{"compound": "AgAlS₂", "space_group": "P3m1", "method": "r2SCAN, averaged at 300 K", "⟨mh*⟩ [m_e]": 0.93}